| compound | symmetry | theory | remark | magnetic moment [μB per atom] |
|---|---|---|---|---|
| NaC5H2O5N3·2H2O | P21/m | HSE06 | - | 0.00 |
| potassium tetraperoxotantalate (K3Ta(O2)4) | No. 121 | r2SCAN+rVV10 | - | 0.00 |
| CuHfGe | No. 189 | r²SCAN | - | 0.00 |
| InAgZr | No. 187 | r²SCAN | - | 0.00 |
| ReCd23Hg8Te32 | No. 111 | r2SCAN+rVV10 | - | 0.00 |
| In3CdAsTe4 | No. 1 | r2SCAN+rVV10 | - | 0.00 |
| rock-salt LaS | Fm-3m | r²SCAN | - | 0.00 |
| Ni7Ge | No. 65 | r²SCAN | - | 0.45 |
| GdPtSn | P-62m | r²SCAN | the magnetic order is undecided | 2.40 |
| filled beta-Mn-type Ni2Mo3N | - | r²SCAN | - | 0.00 |
| Heusler VMn2Ge | - | PBEsol | - | 0.23 |
| germanium diselenide (GeSe2) | No. 43 | r2SCAN+rVV10 | - | 0.00 |
| PbSrO2 | No. 11 | r2SCAN+rVV10 | - | 0.00 |
| FeIn7V8O28 | C2 | r2SCAN+U | - | 0.30 |
| Li4Ni2Si3O10 | C2/c | r2SCAN+U | - | 0.00 |
| Rh2Y | No. 227 | r²SCAN | - | 0.00 |
| Zn3AgBa2 | No. 69 | r²SCAN | - | 0.00 |
| Zn4Ni2Ti5 | No. 55 | r²SCAN | the magnetic order is undecided | 0.16 |
| Ga3Cu5Sc2 | No. 166 | r²SCAN | - | 0.00 |
| Ca2AsI | R-3m | HSE06 | - | 0.00 |
| Ru2W | No. 141 | r²SCAN | - | 0.00 |
| SrGaTaO5 | C2/c | HSE06 | - | 0.00 |
| CuNbSi | No. 62 | r²SCAN | - | 0.00 |
| ordered Hf0.5Zr0.5O2 | No. 65 | r²SCAN | - | 0.00 |
| Al3Ni2Ce | No. 191 | r²SCAN | - | 0.00 |
| cubic scandium dodecaboride | - | r2SCAN+rVV10 | - | 0.00 |
| 4Ha-niobium diselenide | - | r2SCAN+rVV10 | the magnetic order is undecided | 0.29 |
| calcium hexaboride (CaB6) | No. 221 | PBEsol | - | 0.00 |
| GaBe2CuS4 | No. 82 | r2SCAN+rVV10 | - | 0.00 |
| Ta8Ti | No. 139 | r2SCAN+rVV10 | the magnetic order is undecided | 0.00 |
| Fe3Sn7 | Im-3m | r²SCAN | - | 0.00 |
| CuTlTe | No. 187 | r2SCAN+rVV10 | - | 0.00 |